crystal, space group, system, measured, theory, remark, result
tetragonal SnGaPt2Ca, P4/nmm, -, -, DFT-PBEsol, -, atomic volume 20.1 Å^3/atom
orthorhombic Ta3O8, Pmma, "uniaxial ε_[010] = +1.5%, ε_⊥ = 0", -, DFT-HSE06, -, calculated band-gap energy 0.00 eV
Al5PAs3Sb, Imm2, -, -, DFT-HSE06, doubtful, electron band mass 0.35 m_e
monoclinic Zn3Hg3Se4Te2, Cm, -0.8% biaxial strain parallel to (100), -, vdW-DF-C09, -, calculated band-gap energy 0.00 eV
monoclinic Mo3NbS7Se, Cm, -, -, r2SCAN+D3(BJ), -, atomic volume 18.5 Å^3/atom
cubic ordered Mg2Si0.5Ge0.5O4, F-43m, -1.5% biaxial strain parallel to (001), -, HSE12s, -, calculated band-gap energy 6.57 eV
rosiaite (lead metaantimonate), -, -4.5% biaxial strain parallel to (0001), "unstrained PbSb2O6 (PbSb2O6 type, P-31m): a = 5.3, c = 5.37 Å", DFT-r2SCAN, -, lattice constant a 5.079 Å; length of lattice vector c 5.692 Å; ρ_calc 7.140 g cm⁻³; ⟨d_NN⟩ 2.032 Å; minimum distance from Sb to its nearest neighbors 1.968 Å; maximum distance from Sb to its first-shell neighbors 1.968 Å
rhombohedral NiBaTe2O8, R-3, up-up-down magnetic order, -, PBEsol0, -, largest local magnetic moment (spin contribution) 1.682 μ_B; ΔE with respect to the FM-start solution 0.591 meV per Ni atom